Simulation summary

Formula & Space group & System & Theory & Result \\
\hline
cubic Rb$_4$Au$_3$Br & Im$\bar{3}$m, cubic & temperature: 300, carriers: holes, doping: 19 & DFT (r2SCAN) & AMSET hole mobility along the second-best axis at 300 K 33 cm²/(V s); fraction of hole scattering due to polar phonons in the pure crystal at 300 K 100 %; intrinsic hole–polar-phonon scattering rate at 300 K 173.6 per ps; AMSET carrier mobility at a p-type doping level of 10¹⁹ cm⁻³ and T = 300 K 90 cm²/(V s); electrical conductivity σ computed with AMSET for 10¹⁹ cm⁻³ hole doping at 300 K 144 S/cm; p-type PF_max (AMSET, best axis, 300 K) 3.3 μW/(cm K²) \\
β-Al2TiO5 & Cmcm & temperature: 300, carriers: holes, doping: 19 & DFT (r2SCAN) & AMSET hole mobility along the second-best axis at 300 K 50 cm²/(V s); fraction of hole scattering due to polar phonons in the pure crystal at 300 K 97 %; intrinsic hole–polar-phonon scattering rate at 300 K 26.7 per ps; AMSET carrier mobility at a p-type doping level of 10¹⁹ cm⁻³ and T = 300 K 35 cm²/(V s); electrical conductivity σ computed with AMSET for 10¹⁹ cm⁻³ hole doping at 300 K 55 S/cm; p-type PF_max (AMSET, best axis, 300 K) 9.9 μW/(cm K²) \\
cubic NaCaHgBi & F$\bar{4}$3m, cubic & temperature: 300, carriers: holes, doping: 19 & DFT (r2SCAN) & AMSET hole mobility along the second-best axis at 300 K 639 cm²/(V s); fraction of hole scattering due to polar phonons in the pure crystal at 300 K 87 %; intrinsic hole–polar-phonon scattering rate at 300 K 17.9 per ps; AMSET carrier mobility at a p-type doping level of 10¹⁹ cm⁻³ and T = 300 K 478 cm²/(V s); electrical conductivity σ computed with AMSET for 10¹⁹ cm⁻³ hole doping at 300 K 774 S/cm; DP constant for holes 1.4 eV \\
tetragonal silicon phosphide (SiP) & I4/m, tetragonal & temperature: 300, carriers: holes, doping: 19 & DFT (r2SCAN) & AMSET hole mobility along the second-best axis at 300 K 519 cm²/(V s); fraction of hole scattering due to polar phonons in the pure crystal at 300 K 84 %; intrinsic hole–polar-phonon scattering rate at 300 K 7.0 per ps; AMSET carrier mobility at a p-type doping level of 10¹⁹ cm⁻³ and T = 300 K 101 cm²/(V s); electrical conductivity σ computed with AMSET for 10¹⁹ cm⁻³ hole doping at 300 K 162 S/cm; p-type PF_max (AMSET, best axis, 300 K) 23.6 μW/(cm K²) \\